We ran binary-encounter-Bethe (BEB) theory on Hartree-Fock orbitals with an ωB97M-V threshold on gaseous GeMe3(OiPr) (name: isopropoxytrimethylgermane) (remark: not checked against measurements) and found that its maximum total electron-impact ionization cross section is 21.3 Å² and its electron energy at the ionization cross section maximum is 76 eV.
When gaseous IrClBr (name: bromochloroiridium) is calculated with binary-encounter-Bethe (BEB) theory on Hartree-Fock orbitals with an ωB97M-V threshold (remark: not checked against measurements; Hartree-Fock's electronic state may differ from DFT's), the maximum total electron-impact ionization cross section is 11.5 Å² and the electron energy at the ionization cross section maximum is 70 eV.
We ran binary-encounter-Bethe (BEB) theory on Hartree-Fock orbitals with an ωB97M-V threshold on gaseous SiCl3(NH2) (name: aminotrichlorosilane) (remark: not checked against measurements) and found that its maximum total electron-impact ionization cross section is 13.8 Å² and its electron energy at the ionization cross section maximum is 73 eV.
We ran binary-encounter-Bethe (BEB) theory on Hartree-Fock orbitals with an ωB97M-V threshold on gaseous Hf(CF3)(OMe)3 (name: trimethoxo(trifluoromethyl)hafnium) (remark: not checked against measurements; Hartree-Fock's electronic state may differ from DFT's) and found that its maximum total electron-impact ionization cross section is 20.0 Å² and its electron energy at the ionization cross section maximum is 96 eV.
When gaseous SF3Br (name: bromotrifluorosulfur) is calculated with binary-encounter-Bethe (BEB) theory on Hartree-Fock orbitals with an ωB97M-V threshold (remark: not checked against measurements), the maximum total electron-impact ionization cross section is 8.82 Å² and the electron energy at the ionization cross section maximum is 94 eV.
When gaseous MnO2Cl (name: chlorodioxomanganese) is calculated with binary-encounter-Bethe (BEB) theory on Hartree-Fock orbitals with an ωB97M-V threshold (remark: not checked against measurements; its ionization threshold is unsure; Hartree-Fock's electronic state may differ from DFT's; a ground state's spin is unsure), the maximum total electron-impact ionization cross section is 7.88 Å² and the electron energy at the ionization cross section maximum is 91 eV.
We ran binary-encounter-Bethe (BEB) theory on Hartree-Fock orbitals with an ωB97M-V threshold on gaseous RuCl2(OH) (name: dichloro(hydroxo)ruthenium) (remark: not checked against measurements; Hartree-Fock's electronic state may differ from DFT's; a ground state's spin is unsure) and found that its maximum total electron-impact ionization cross section is 11.9 Å² and its electron energy at the ionization cross section maximum is 80 eV.
We ran binary-encounter-Bethe (BEB) theory on Hartree-Fock orbitals with an ωB97M-V threshold on gaseous TaS (name: tantalum monosulfide) (remark: not checked against measurements; Hartree-Fock's electronic state may differ from DFT's; a ground state's spin is unsure) and found that its maximum total electron-impact ionization cross section is 9.62 Å² and its electron energy at the ionization cross section maximum is 54 eV.
We ran binary-encounter-Bethe (BEB) theory on Hartree-Fock orbitals with an ωB97M-V threshold on gaseous Mo(NtBu)Cl (name: (tert-butylimido)chloromolybdenum) (remark: not checked against measurements; Hartree-Fock's electronic state may differ from DFT's) and found that its maximum total electron-impact ionization cross section is 19.7 Å² and its electron energy at the ionization cross section maximum is 74 eV.
We ran binary-encounter-Bethe (BEB) theory on Hartree-Fock orbitals with an ωB97M-V threshold on gaseous C2F6 (name: hexafluoroethane) (remark: its ionization threshold is unsure) and found that its maximum total electron-impact ionization cross section is 8.06 Å².
We ran binary-encounter-Bethe (BEB) theory on Hartree-Fock orbitals with an ωB97M-V threshold on gaseous ClO (name: chlorine monoxide) and found that its maximum total electron-impact ionization cross section is 4.21 Å².
When gaseous SnMe3(OSiMe3) (name: trimethyl(trimethylsiloxo)tin) is calculated with binary-encounter-Bethe (BEB) theory on Hartree-Fock orbitals with an ωB97M-V threshold (remark: not checked against measurements), the maximum total electron-impact ionization cross section is 25.5 Å² and the electron energy at the ionization cross section maximum is 73 eV.
When gaseous MgF(NH2) (name: amidofluoromagnesium) is calculated with binary-encounter-Bethe (BEB) theory on Hartree-Fock orbitals with an ωB97M-V threshold (remark: not checked against measurements), the maximum total electron-impact ionization cross section is 6.02 Å² and the electron energy at the ionization cross section maximum is 81 eV.
We ran binary-encounter-Bethe (BEB) theory on Hartree-Fock orbitals with an ωB97M-V threshold on gaseous MoF3Cl (name: chlorotrifluoromolybdenum) (remark: not checked against measurements; Hartree-Fock's electronic state may differ from DFT's) and found that its maximum total electron-impact ionization cross section is 9.33 Å² and its electron energy at the ionization cross section maximum is 100 eV.
We ran binary-encounter-Bethe (BEB) theory on Hartree-Fock orbitals with an ωB97M-V threshold on gaseous Ni(OMe) (name: methoxonickel) (remark: not checked against measurements; Hartree-Fock's electronic state may differ from DFT's) and found that its maximum total electron-impact ionization cross section is 7.64 Å² and its electron energy at the ionization cross section maximum is 82 eV.
We ran binary-encounter-Bethe (BEB) theory on Hartree-Fock orbitals with an ωB97M-V threshold on gaseous AlFI (name: fluoroiodoaluminium) (remark: not checked against measurements) and found that its maximum total electron-impact ionization cross section is 8.84 Å² and its electron energy at the ionization cross section maximum is 60 eV.
We ran binary-encounter-Bethe (BEB) theory on Hartree-Fock orbitals with an ωB97M-V threshold on gaseous GeCl3(NSi2H6) (name: trichloro(disilylamino)germane) (remark: not checked against measurements) and found that its maximum total electron-impact ionization cross section is 20.7 Å² and its electron energy at the ionization cross section maximum is 70 eV.
When gaseous MoOClBr (name: bromochlorooxomolybdenum) is calculated with binary-encounter-Bethe (BEB) theory on Hartree-Fock orbitals with an ωB97M-V threshold (remark: not checked against measurements; Hartree-Fock's electronic state may differ from DFT's), the maximum total electron-impact ionization cross section is 11.8 Å² and the electron energy at the ionization cross section maximum is 74 eV.
We ran binary-encounter-Bethe (BEB) theory on Hartree-Fock orbitals with an ωB97M-V threshold on gaseous InMe(OH2) (name: aqua(methyl)indium) (remark: not checked against measurements) and found that its maximum total electron-impact ionization cross section is 10.3 Å² and its electron energy at the ionization cross section maximum is 71 eV.
We ran binary-encounter-Bethe (BEB) theory on Hartree-Fock orbitals with an ωB97M-V threshold on gaseous SnF(OH) (name: fluoro(hydroxo)tin) (remark: not checked against measurements) and found that its maximum total electron-impact ionization cross section is 6.09 Å² and its electron energy at the ionization cross section maximum is 84 eV.
We ran binary-encounter-Bethe (BEB) theory on Hartree-Fock orbitals with an ωB97M-V threshold on gaseous CrO2HEt (name: ethylhydridodioxochromium) (remark: not checked against measurements; its ionization threshold is unsure; Hartree-Fock's electronic state may differ from DFT's) and found that its maximum total electron-impact ionization cross section is 10.9 Å² and its electron energy at the ionization cross section maximum is 91 eV.
We ran binary-encounter-Bethe (BEB) theory on Hartree-Fock orbitals with an ωB97M-V threshold on gaseous norbornadiene (name: bicyclo[2.2.1]hepta-2,5-diene) and found that its maximum total electron-impact ionization cross section is 15.7 Å².
When gaseous PBr (name: phosphorus monobromide) is calculated with binary-encounter-Bethe (BEB) theory on Hartree-Fock orbitals with an ωB97M-V threshold (remark: not checked against measurements), the maximum total electron-impact ionization cross section is 7.82 Å² and the electron energy at the ionization cross section maximum is 58 eV.
We ran binary-encounter-Bethe (BEB) theory on Hartree-Fock orbitals with an ωB97M-V threshold on gaseous H2NO (name: aminoxyl radical) (remark: not checked against measurements) and found that its maximum total electron-impact ionization cross section is 3.92 Å² and its electron energy at the ionization cross section maximum is 92 eV.